{"compound": "amorphous W62N38", "method": "r²SCAN", "remark": "a learned potential made the glass; this method failed its lab check", "total thermal conductivity at 300 K [W/(m K)]": 3.67, "electronic thermal conductivity at 300 K [W/(m K)]": 3.12, "vibrational thermal conductivity at 300 K [W/(m K)]": 0.55}
{"compound": "melt-quenched amorphous W₀.₄₁N₀.₃₃Al₀.₁₃Ir₀.₁₃", "method": "r²SCAN", "remark": "a learned potential made the glass; this method failed its lab check", "total thermal conductivity at 300 K [W/(m K)]": 2.65, "electronic thermal conductivity at 300 K [W/(m K)]": 2.19, "vibrational thermal conductivity at 300 K [W/(m K)]": 0.46}
{"compound": "a-Ca₀.₅₅Mg₀.₄₅", "method": "r²SCAN", "remark": "a learned potential made the glass; this method failed its lab check", "total thermal conductivity at 300 K [W/(m K)]": 11.6, "electronic thermal conductivity at 300 K [W/(m K)]": 11.2, "vibrational thermal conductivity at 300 K [W/(m K)]": 0.44}
{"compound": "amorphous calcium-zirconium-magnesium (70 at.% Ca, 20 at.% Zr and 10 at.% Mg)", "method": "r²SCAN", "remark": "a learned potential made the glass; the alloy has partly unmixed; this method failed its lab check", "total thermal conductivity at 300 K [W/(m K)]": 6.84, "electronic thermal conductivity at 300 K [W/(m K)]": 6.43, "vibrational thermal conductivity at 300 K [W/(m K)]": 0.41}
{"compound": "amorphous W56N39Pd5", "method": "r²SCAN", "remark": "a learned potential made the glass; this method failed its lab check", "total thermal conductivity at 300 K [W/(m K)]": 3.40, "electronic thermal conductivity at 300 K [W/(m K)]": 2.87, "vibrational thermal conductivity at 300 K [W/(m K)]": 0.52}
{"compound": "amorphous Zr68Nb22B10", "method": "r²SCAN", "remark": "a learned potential made the glass; this method failed its lab check", "total thermal conductivity at 300 K [W/(m K)]": 5.57, "electronic thermal conductivity at 300 K [W/(m K)]": 4.95, "vibrational thermal conductivity at 300 K [W/(m K)]": 0.62}
{"compound": "a-Zr₀.₅₁Y₀.₄₉", "method": "r²SCAN", "remark": "a learned potential made the glass; some cells are partly ordered; this method failed its lab check", "total thermal conductivity at 300 K [W/(m K)]": 4.06, "electronic thermal conductivity at 300 K [W/(m K)]": 3.56, "vibrational thermal conductivity at 300 K [W/(m K)]": 0.50}
{"compound": "a-W₀.₅B₀.₃₈Nb₀.₁₂", "method": "r²SCAN", "remark": "a learned potential made the glass; this method failed its lab check", "total thermal conductivity at 300 K [W/(m K)]": 4.77, "electronic thermal conductivity at 300 K [W/(m K)]": 4.27, "vibrational thermal conductivity at 300 K [W/(m K)]": 0.50}
{"compound": "a-W₀.₆₁Si₀.₁₇Zr₀.₁₃Ti₀.₀₉", "method": "r²SCAN", "remark": "a learned potential made the glass; this method failed its lab check", "total thermal conductivity at 300 K [W/(m K)]": 4.62, "electronic thermal conductivity at 300 K [W/(m K)]": 4.16, "vibrational thermal conductivity at 300 K [W/(m K)]": 0.46}
{"compound": "a-W₀.₆₅Al₀.₁₉Ni₀.₁₆", "method": "r²SCAN", "remark": "a learned potential made the glass; some cells are partly ordered; this method failed its lab check", "total thermal conductivity at 300 K [W/(m K)]": 5.03, "electronic thermal conductivity at 300 K [W/(m K)]": 4.53, "vibrational thermal conductivity at 300 K [W/(m K)]": 0.50}
{"compound": "amorphous Ca70Mg30", "method": "r²SCAN", "remark": "a learned potential made the glass; this method failed its lab check", "total thermal conductivity at 300 K [W/(m K)]": 12.4, "electronic thermal conductivity at 300 K [W/(m K)]": 11.9, "vibrational thermal conductivity at 300 K [W/(m K)]": 0.43}
{"compound": "amorphous Ti59Ta33Ni8", "method": "r²SCAN", "remark": "a learned potential made the glass; some cells are partly ordered; this method failed its lab check", "total thermal conductivity at 300 K [W/(m K)]": 5.02, "electronic thermal conductivity at 300 K [W/(m K)]": 4.47, "vibrational thermal conductivity at 300 K [W/(m K)]": 0.55}
{"compound": "a-Ni₀.₅Al₀.₂₉B₀.₁₂Si₀.₀₉", "method": "r²SCAN", "remark": "a learned potential made the glass; some cells are partly ordered; this method failed its lab check", "total thermal conductivity at 300 K [W/(m K)]": 4.99, "electronic thermal conductivity at 300 K [W/(m K)]": 4.23, "vibrational thermal conductivity at 300 K [W/(m K)]": 0.76}
{"compound": "amorphous tungsten-zirconium (75 at.% W and 25 at.% Zr)", "method": "r²SCAN", "remark": "a learned potential made the glass; some cells are partly ordered; this method failed its lab check", "total thermal conductivity at 300 K [W/(m K)]": 5.63, "electronic thermal conductivity at 300 K [W/(m K)]": 5.07, "vibrational thermal conductivity at 300 K [W/(m K)]": 0.55}
{"compound": "amorphous Ni64Si36", "method": "r²SCAN", "remark": "a learned potential made the glass; some cells are partly ordered; this method failed its lab check", "total thermal conductivity at 300 K [W/(m K)]": 5.27, "electronic thermal conductivity at 300 K [W/(m K)]": 4.47, "vibrational thermal conductivity at 300 K [W/(m K)]": 0.80}
{"compound": "amorphous Zr60Ta34Si6", "method": "r²SCAN", "remark": "a learned potential made the glass; this method failed its lab check", "total thermal conductivity at 300 K [W/(m K)]": 5.36, "electronic thermal conductivity at 300 K [W/(m K)]": 4.86, "vibrational thermal conductivity at 300 K [W/(m K)]": 0.50}